Relaxed structures from a DFT study of Ta on Sn's site next to Zn on Sn's site in SnO2 (P42/mnm)

They can include metastable forms and reference structures, such as a clean host or a free molecule. Learned potentials proposed many of the starting structures, and made any amorphous part.

A periodic cell (O80Sn38TaZn, net moment 1 μB), relaxed in HSEsol:
120
Lattice="9.4363 -4.7181 -6.3447 -4.7181 -9.4363 6.3447 -9.4363 4.7181 -6.3447" pbc="T T T"
O 0.949 -0.948 -11.258
O 1.446 -3.278 -9.525
O -1.43 -1.417 -9.521
Zn 0.151 -0.151 -9.519
O -3.261 1.448 -9.51
Sn -2.324 -2.341 -7.958
O -3.816 -5.635 -7.924
O -0.911 -3.812 -7.923
O 3.797 -3.806 -7.937
Sn 2.349 -2.355 -7.922
O -3.791 -0.913 -7.929
O 0.941 -0.94 -7.869
O -5.621 0.919 -7.935
O -3.261 -3.259 -6.36
O -1.45 -1.411 -6.35
Sn -4.717 -0.007 -6.351
O -3.261 1.441 -6.361
O -3.302 -8.016 -6.349
O -1.463 -6.171 -6.322
O 3.273 -6.161 -6.343
Sn -4.72 -4.693 -6.347
Sn -0.004 -4.729 -6.338
Sn 4.712 -4.71 -6.345
O 1.457 -3.301 -6.325
O 6.123 -3.239 -6.35
O -6.164 -1.446 -6.347
Sn 0.08 -0.079 -6.305
O -7.966 1.399 -6.348
Ta -4.723 -9.428 -6.24
O -5.665 -8.487 -4.942
O -0.934 -8.528 -4.752
O 3.795 -8.524 -4.763
Sn -7.088 -7.059 -4.764
Sn 2.356 -7.077 -4.756
O -3.817 -5.627 -4.769
O 0.911 -5.637 -4.752
O 5.644 -5.621 -4.768
O -5.631 -3.79 -4.751
O -0.911 -3.788 -4.759
Sn -7.081 -2.357 -4.757
Sn -2.358 -2.354 -4.763
O -8.531 -0.926 -4.757
O -3.797 -0.914 -4.76
O -5.612 0.906 -4.759
Sn -7.057 2.331 -4.765
Sn -2.394 -7.091 -4.73
Sn 7.102 -7.05 -4.733
O 3.812 -3.812 -4.743
Sn 2.375 -2.383 -4.743
O 0.94 -0.939 -4.697
O -1.445 -10.892 -3.181
Sn -0.004 -9.449 -3.174
Sn 4.717 -9.428 -3.173
O -3.316 -7.994 -3.175
O 1.438 -7.998 -3.176
O 6.161 -7.998 -3.174
O -6.16 -6.165 -3.166
O -1.449 -6.15 -3.172
O 3.277 -6.166 -3.171
Sn -9.474 -4.684 -3.178
Sn -4.713 -4.717 -3.172
Sn -0.007 -4.718 -3.169
Sn 4.731 -4.728 -3.168
O -8.006 -3.266 -3.171
O -3.272 -3.27 -3.173
O 1.445 -3.283 -3.156
O -10.888 -1.437 -3.176
O -6.161 -1.442 -3.171
O -1.443 -1.437 -3.162
Sn -9.437 0.006 -3.174
Sn -4.709 -0.003 -3.168
O -3.251 1.431 -3.172
Sn 2.367 -11.793 -1.581
O 0.917 -10.355 -1.594
O -5.652 -8.501 -1.559
O -0.918 -8.534 -1.585
O 3.799 -8.513 -1.592
Sn -2.382 -7.108 -1.614
Sn 2.35 -7.08 -1.588
Sn -7.147 -6.999 -1.591
O -8.549 -5.584 -1.59
O -3.804 -5.624 -1.584
O 0.905 -5.645 -1.589
O -10.377 -3.791 -1.575
O -5.637 -3.798 -1.587
O -0.909 -3.79 -1.579
Sn -7.082 -2.354 -1.586
Sn -2.359 -2.362 -1.582
Sn 2.352 -2.359 -1.576
Sn -11.801 -2.339 -1.58
O -8.531 -0.922 -1.585
O -3.791 -0.91 -1.578
O 0.899 -0.898 -1.527
O -1.424 -10.901 0.021
O 3.245 -10.831 -0.004
Sn 0.002 -9.446 -0.003
O -3.315 -7.978 -0.007
O 1.441 -7.996 0.002
O -10.846 -6.188 -0.004
O -6.155 -6.163 -0.016
O -1.462 -6.172 -0.018
Sn -9.453 -4.702 0.014
Sn -4.708 -4.702 -0.002
Sn -0.007 -4.734 -0.002
O -8.001 -3.269 0.002
O -3.261 -3.254 0.016
O -1.412 -1.417 -0.006
O 0.906 -10.335 1.606
O -5.61 -8.542 1.586
O -0.941 -8.515 1.571
Sn -7.055 -7.091 1.581
Sn -2.373 -7.066 1.579
O -8.509 -5.639 1.581
O -3.812 -5.63 1.583
O -0.91 -3.8 1.577
O -1.447 -10.877 3.188
Sn -4.719 -9.432 3.205
O -3.28 -7.986 3.182
O -6.145 -6.176 3.172
O -5.616 -8.534 4.82

A periodic cell (O80Sn38TaZn, charge -1), relaxed in HSEsol:
120
Lattice="9.4363 -4.7181 -6.3447 -4.7181 -9.4363 6.3447 -9.4363 4.7181 -6.3447" pbc="T T T"
Ta -0.001 0 -12.58
O 0.943 -0.946 -11.274
O 1.446 -3.284 -9.53
O -1.436 -1.437 -9.544
O -3.279 1.456 -9.532
Zn -0.001 0 -9.434
Sn -2.316 -2.316 -7.958
O -3.807 -5.648 -7.926
O -0.915 -3.814 -7.928
O 3.78 -3.795 -7.939
Sn 2.324 -2.331 -7.929
O -3.804 -0.907 -7.932
O 0.929 -0.933 -7.881
O -5.64 0.913 -7.94
O -3.298 -8.02 -6.355
Sn -4.71 -4.7 -6.351
O -3.269 -3.262 -6.369
O 6.125 -3.241 -6.354
Sn -0.001 0 -6.378
O -7.973 1.401 -6.351
O -1.454 -6.177 -6.333
O 3.267 -6.156 -6.346
Sn -0.005 -4.725 -6.343
Sn 4.695 -4.694 -6.347
O 1.456 -3.306 -6.332
O -6.162 -1.444 -6.347
O -1.449 -1.447 -6.33
Sn -4.717 0.004 -6.349
O -3.299 1.464 -6.331
O -5.663 -8.489 -4.93
O -0.91 -8.533 -4.777
O 3.807 -8.514 -4.756
Sn -7.086 -7.06 -4.765
Sn 2.358 -7.077 -4.758
O -3.801 -5.626 -4.773
O 0.91 -5.64 -4.756
O 5.627 -5.621 -4.777
O -5.625 -3.789 -4.758
O -0.922 -3.805 -4.759
Sn -7.078 -2.359 -4.76
Sn -2.365 -2.36 -4.766
Sn 2.345 -2.353 -4.758
O -8.53 -0.929 -4.758
O -3.809 -0.916 -4.754
O -5.633 0.903 -4.757
Sn -7.07 2.343 -4.765
Sn -2.373 -7.098 -4.737
Sn 7.09 -7.056 -4.737
O 3.788 -3.8 -4.748
O 0.909 -0.913 -4.747
O -1.44 -10.893 -3.187
Sn -0.011 -9.441 -3.176
Sn 4.727 -9.434 -3.171
O -3.283 -7.999 -3.199
O 1.44 -7.993 -3.175
O 6.158 -7.998 -3.167
O -6.165 -6.152 -3.186
O -1.441 -6.157 -3.167
O 3.277 -6.161 -3.175
Sn -9.435 -4.724 -3.167
Sn -4.717 -4.727 -3.176
Sn -0.01 -4.721 -3.171
Sn 4.728 -4.713 -3.176
O -7.991 -3.278 -3.172
O -3.276 -3.275 -3.173
O 1.427 -3.268 -3.167
O -10.88 -1.443 -3.174
O -6.165 -1.44 -3.172
O -1.45 -1.441 -3.164
Sn -9.439 0.009 -3.176
Sn -4.72 0.007 -3.167
Sn -0.001 0 -3.162
O -3.263 1.438 -3.164
Sn 2.37 -11.795 -1.581
O 0.921 -10.348 -1.595
O -0.915 -8.529 -1.587
O 3.8 -8.518 -1.593
Sn -7.044 -7.105 -1.584
Sn -2.403 -7.12 -1.614
Sn 2.358 -7.077 -1.59
O -8.5 -5.641 -1.594
O -3.804 -5.622 -1.583
O 0.917 -5.636 -1.593
O -10.351 -3.811 -1.577
O -5.623 -3.79 -1.589
O -0.912 -3.788 -1.582
Sn -11.788 -2.36 -1.584
Sn -7.078 -2.359 -1.587
Sn -2.367 -2.358 -1.584
Sn 2.346 -2.359 -1.581
O -8.532 -0.928 -1.589
O -3.805 -0.907 -1.577
O -5.648 -8.503 -1.536
O 0.895 -0.899 -1.536
O -1.42 -10.9 0.014
O 3.254 -10.836 -0.007
Sn -0.002 -9.44 -0.004
O -3.27 -7.989 0.015
O 1.443 -7.992 -0.002
O -10.844 -6.195 -0.009
O -1.451 -6.174 -0.024
O -6.175 -6.13 0.013
Sn -9.415 -4.742 -0.002
Sn -4.714 -4.71 0.002
Sn -0.009 -4.736 -0.006
O -7.987 -3.28 -0.001
O -3.265 -3.259 0.012
O -1.421 -1.416 -0.01
O 0.914 -10.339 1.588
O -5.628 -8.523 1.598
O -0.911 -8.519 1.591
Sn -7.064 -7.083 1.587
Sn -2.354 -7.076 1.578
O -8.508 -5.636 1.597
O -3.798 -5.63 1.586
O -0.918 -3.81 1.571
O -1.456 -10.874 3.181
O -3.27 -7.995 3.181
O -6.146 -6.168 3.178
O -5.615 -8.537 4.809
